DFT results

DFT-r2SCAN run on potassium yttrium technetium oxide K3Y3TcO8 (R-3m) finished: effective mass of holes in the a–b plane = 2.4 m₀, effective hole mass along the crystallographic c axis = 7.0 m₀
DFT-r2SCAN run on sodium uranium tantalum nitride Na3U2TaN6 (C2/m) finished: effective hole mass along the crystallographic c axis = 7.8 m₀
r2SCAN+rVV10 run on C6H16I4N2Pb (P21/c) finished: hole effective mass along b = 0.43 m₀, effective hole mass along the crystallographic c axis = 0.51 m₀, hole effective mass along a* = 11 m₀
r2SCAN+rVV10 run on W3MoTe6Se2 (P3m1) finished: effective mass of holes in the a–b plane = 0.52 m₀
DFT-r2SCAN run on Am(OH)3 (P63/m) finished: effective hole mass along the crystallographic c axis = 11 m₀
DFT-r2SCAN run on cesium potassium sodium fluoride CsKNaF3 (P21/m) finished: hole effective mass at 2° from the a axis = 2.5 m₀, hole effective mass along b = 8.0 m₀, effective mass of holes at 2° to the ab-plane normal = 47 m₀
r2SCAN+U run on calcium titanium oxide CaTi2O4 (Cmcm) finished: m_h* along a = 4.3 m₀, effective hole mass along the crystallographic c axis = 10 m₀, hole effective mass along b = 12 m₀
r2SCAN+rVV10 run on Ca2AtBr3 (R-3m) finished: effective mass of holes in the a–b plane = 2.1 m₀, effective hole mass along the crystallographic c axis = 0.80 m₀